First-principles data

Q: What does r²SCAN+U give for ZnInMoO4 (Imma)?
A: The largest site-resolved magnetic moment is 1.76 Bohr magnetons and the magnetic energy difference ΔE = E_other − E_FM (lowest-energy other order) is -125 meV per magnetic atom.

Task: estimate the a photovoltaic cell's simulation (drift-diffusion, with HSE06's gap and AMSET on r²SCAN's bands) result for Ag2In2Te3S (C2).
Answer: photovoltaic efficiency η in sunlight 11.8 %, fill factor (FF) under sunlight 67 %, J_sc/P_in under sunlight 444 mA/W and V_oc under sunlight 0.40 V

Task: estimate the r²SCAN result for Cu2SiSeS2 (Imm2).
Answer: average volume per atom 18.5 A^3/atom

Q: What does r²SCAN+rVV10 give for Cd2AsI (I-42d)?
A: The crystal density is 5.32 g/cm^3 and the cohesion energy is 2.14 eV atom⁻¹.

Task: estimate the r²SCAN+rVV10 result for GaSi2Sb (Pmn21).
Answer: E_form -0.02 eV atom⁻¹

Task: estimate the r²SCAN result for La2RuZn4 (P4/nmm).
Answer: compression modulus 85 GPa

Task: estimate the r²SCAN+rVV10 result for the (10-3) surface plane of CuPd2F6 (P2_1/c).
Answer: VBM depth below vacuum 6.62 eV

Q: What does r²SCAN give for TiMnB4 (Pbam)?
A: The modulus of elasticity in shear is 192 GPa and the elastic modulus (E) is 455 GPa.

Q: What does r²SCAN give for LiAlH4 (Pban) (remark: the crystal is unstable)?
A: The decomposition energy per H2 released is -0.07 eV per molecule.

Q: What does r²SCAN+rVV10 give for InSiS (R-3m)?
A: The E_form is -0.34 eV atom⁻¹.

Q: What does r²SCAN+rVV10 give for Al2TiS4 (R3m)?
A: The average volume per atom is 18.1 A^3/atom.

Q: What does r²SCAN give for Ga2N (P2_12_12)?
A: The average volume per atom is 14.0 A^3/atom.

Task: estimate the r²SCAN+U result for MnB4O7 (Pmn2_1).
Answer: modulus of elasticity in shear 98 GPa and elastic modulus (E) 233 GPa

Q: What does r²SCAN give for FePtSi2 (Pmn2_1)?
A: The largest site-resolved magnetic moment is 1.78 Bohr magnetons, the μ_0M is 0.00 T, the magnitude of the spin polarization at the Fermi level is 0.00 % and the magnetic energy difference ΔE = E_other − E_FM (lowest-energy other order) is -50 meV per magnetic atom.

Task: estimate the r²SCAN+rVV10 result for Ti2SiO6 (I-4).
Answer: magnetic moment per atom 0.00 μB per atom

Task: estimate the r²SCAN+U result for Ni2In2O5 (C2/c).
Answer: crystal density 7.00 g/cm^3 and energy relative to the most stable decomposition products 75 meV per atom

Q: What does r²SCAN give for LuScFe8B2 (P6/mmm)?
A: The largest site-resolved magnetic moment is 2.78 Bohr magnetons, the μ_0M is 1.29 T, the magnitude of the spin polarization at the Fermi level is 8 % and the magnetic energy difference ΔE = E_other − E_FM (lowest-energy other order) is 27 meV per magnetic atom.

Task: estimate the r²SCAN result for antiperovskite Mn3ZnN (Pm-3m).
Answer: energy difference ΔE = E(AFM) − E(FM) with both states in the same structure -31.1 meV per magnetic atom, change in the magnetic energy difference (antiparallel minus parallel) per 1% volume increase 2.10 meV per magnetic atom, local moment size ratio m_FM/m_AFM 1.03 and relative volume difference between parallel and antiparallel spin alignments (parallel minus antiparallel) 1.09 %

Task: estimate the r²SCAN result for the (100) surface of GdCuCr4S8 (F-43m).
Answer: surface energy 0.51 J/m^2

Q: What does r²SCAN+U give for IrV2O5 (Pmn2_1) (remark: the magnetic order is undecided)?
A: The magnetic moment per atom is 0.26 μB per atom.

Q: What does r²SCAN+U give for Ni2HfO4 (I41/amd)?
A: The magnetic moment per atom is 0.57 μB per atom.

Q: What does r²SCAN+U give for LiCu3O4 (C2/m)?
A: The average volume per atom is 9.7 A^3/atom.

Task: estimate the r²SCAN+rVV10 result for HgV2O6 (Pbcn).
Answer: crystal density 6.55 g/cm^3, energy relative to the most stable decomposition products 24 meV per atom and cohesion energy 5.16 eV atom⁻¹

Task: estimate the r²SCAN result for Au2TiSi (Cmcm).
Answer: crystal density 11.99 g/cm^3, energy relative to the most stable decomposition products 28 meV per atom, cohesion energy 4.42 eV atom⁻¹ and electronic density of states at the Fermi level N(E_F) 0.44 per eV per atom

Q: What does r²SCAN give for Ti2Zn3Si (P63/mmc)?
A: The computed band gap is 0.00 eV.

Task: estimate the r²SCAN+rVV10 result for YFe3Co2 (P6/mmm).
Answer: E_form -0.08 eV atom⁻¹

Q: What does r²SCAN give for InOF (Fddd)?
A: The modulus of elasticity in shear is 64 GPa and the elastic modulus (E) is 170 GPa.

Task: estimate the HSE result for K4CdAsP (I4mm).
Answer: computed band gap 0.85 eV

Q: What does r²SCAN+rVV10 give for AsTeO4Br (P21/m)?
A: The average volume per atom is 17.3 A^3/atom.

Q: What does r²SCAN+U give for CrWF6 (P2_1/m)?
A: The modulus of elasticity in shear is 26 GPa and the elastic modulus (E) is 63 GPa.

Task: estimate the r²SCAN result for Fe3CoB3 (Cmcm).
Answer: crystal density 7.14 g/cm^3, energy relative to the most stable decomposition products 33 meV per atom, cohesion energy 5.56 eV atom⁻¹ and electronic density of states at the Fermi level N(E_F) 0.42 per eV per atom

Task: estimate the r²SCAN+U result for Fr3NiFe2O6 (P-3).
Answer: compression modulus 71 GPa